Simulation summary

rhombohedral titanium chromium boride Ti₃CrB₄ [R3̄m, #166] by GGA-PBEsol => volume 10.5 Å³/atom
rhombohedral silver tungsten bromide Ag₂WBr₆ [R3̄, #148], +0.75% biaxial strain in the (0001) plane by rev-vdW-DF2 => volume 27.3 Å³/atom
tetrataenite (FeNi), -2.4% uniaxial strain along [001] by GGA-PBEsol => lattice constant a 2.496 Å, lattice constant c 3.440 Å, density 8.878 g/cm³, mean distance to the nearest neighbour 2.464 Å, shortest distance from Ni to its first shell of neighbours 2.464 Å, longest distance from Ni to its first shell of neighbours 2.496 Å; vs observed: unstrained FeNi (tetrataenite, P4/mmm): density 8.28 g/cm³; unstrained FeNi (tetrataenite, tetraauricupride type, P4/mmm): a = 2.533, c = 3.582 Å (primitive tetragonal cell, Z=1)
tetragonal intermetallic Pt₅Ni₄Co [P4/mmm, #123] by r²SCAN => density of states within about 0.2 eV of the Fermi level 0.957 states/eV per atom, spin polarisation near the Fermi level -61.52 %, largest spin moment on one atom 2.139 μB
triclinic Au₂ClF₃ [P1̄, #2] by rVV10 => hole mass (harmonic mean over directions) 1.285 m_e, shear modulus (Hill average) 7.60 GPa, Young's modulus (Hill average) 20.99 GPa, highest zone-centre vibration of the computed cell 510.4 cm⁻¹, Poisson's ratio (Hill average) 0.381
monoclinic ordered MoPtSe₂.₅Te₁.₅ [Pm, #6], on the lattice of Hf2Pt2Se5Te3 by r2SCAN+rVV10 => net magnetic moment 0.18 μB/atom
rhombohedral scandium chromium aluminum oxide ScCr₂AlO₆ [R3, #146] by MACE-MPA-0+D3(BJ) (machine-learned potential) => bulk modulus 215 GPa
YRu3AlSn [P63/mmc] by r2SCAN+D3(BJ)-ATM => volume 18.0 Å³/atom
monoclinic magnesium germanide Mg₂Ge₃ [C2/m, #12] by LDA => formation energy -0.03 eV/atom
trigonal vanadium tin platinum selenide VSn₂PtSe₈ [P3m1, #156], +1.6% uniaxial strain along [0001], other dimensions held by HSEsol => largest spin moment on one atom 1.542 μB
monoclinic intermetallic Nb₂Ni₂Zn₃ [C2/m, #12] by MACE-MPA-0 (machine-learned potential) => shear modulus (Hill average) 57.13 GPa, Young's modulus (Hill average) 150.8 GPa, Poisson's ratio (Hill average) 0.320, longitudinal speed of sound in a polycrystal 5.112 km/s, transverse speed of sound in a polycrystal 2.632 km/s, elastic Debye temperature 361.0 K
tetragonal intermetallic IrCo₈ [I4/mmm, #139] by AM05 => net magnetic moment 1.52 μB/atom